DFT results

[HISS] interstitial F in amorphous In2O3, at a site where it rests at charge -1 as a fluoride ion, with F bonded to In at 2.13 Å, In at 2.24 Å, In at 2.63 Å, Fermi level at the conduction band minimum, against ½F2 (remark: a learned potential made the glass; not checked against measurements; one site in one model): ΔEf (charge -1) = -3.95 eV
[rev-vdW-DF2] adsorbed CFO on Cu(111) (remark: this method missed its lab check): formation energy (gas-phase reference states: H2O, CH4, HF, H2) = 2.42 eV
[rev-vdW-DF2] CH2CHCHCH adsorbed on Ru(10-11) (remark: this method missed its lab check): ΔE_form (ref. CH4(g) and H2(g)) = 2.34 eV
[r2SCAN+rVV10//rev-vdW-DF2] adsorbed MoO2(CH3)Cl on Mo(111) (remark: the same calculation in rev-vdW-DF2 missed its lab check; some starts fell apart, so it may be short-lived): formation energy relative to Mo(s), CH4(g), HCl(g), H2O(g) and H2(g) = -5.24 eV